Computed values

- TiPtSi (Pnma), As substituting for Si, 25% As: DFT-LDA calculated HOMO-LUMO gap 0.000 eV
- Ga2ScSi2Ta (C2, monoclinic): DFT (PBE) mean atomic volume 16.6 Å³/atom
- Te (tellurium) (Pm-3m, cubic), (001) face, thickness t = 16.0 Å: r2SCAN meta-GGA calculated band gap 0.00 eV; vs observed: bulk Te (P3121): band gap 0.33 eV (298 K)
- InMgRuZr(110) surface (P4mm, tetragonal), thickness t = 11.6 Å: optB88-vdW work function Φ 3.82 eV
- SiO2 (silica), (001)-oriented slab, thickness ≈ 7 Å: HSE06@PBE calculated band gap 5.45 eV
- HfS4Se2Sn2, neutral selenium vacancy defect (v_Se) (next to 3 Sn) in a sheet, supercell size: 27 atoms: DFT (PBE) (remark: doubtful) E_vac − E_VBM 5.90 eV
- NbRu9Ta2 (Cmmm, orthorhombic), platinum replacing ruthenium (Pt_Ru) (site 2 of 4), 11.1% Pt doping: PW91 average DOS within approximately ±0.4 eV of the Fermi level 0.985 states/eV per atom
- NbS2 (niobium disulfide) (P4_2/mnm, tetragonal), (001) face, thickness t = 6.6 Å: DFT (PBEsol) work function Φ 5.20 eV
- MoN2Ta (P3m1, trigonal), neutral antisite molybdenum on the tantalum sublattice (Mo_Ta) (site 1 of 2), supercell size: 32 atoms, reference: pure elements: DFT (PBEsol) formation enthalpy 0.91 eV
- ordered AlP0.4As0.6 (R3m, rhombohedral), neutral phosphorus vacancy defect (v_P) (site 2 of 2), supercell size: 40 atoms, reference: pure elements: SevenNet-l3i5 (machine-learned potential) formation enthalpy 3.90 eV
- SSeSn (P3m1, trigonal), 2D sheet, 3-layer stack: r2SCAN+D3(BJ) (remark: doubtful) E_vac − E_VBM 6.23 eV
- MoNb(010) surface (Cmmm, orthorhombic), thickness t = 6.9 Å: DFT (PBE) work function Φ 4.64 eV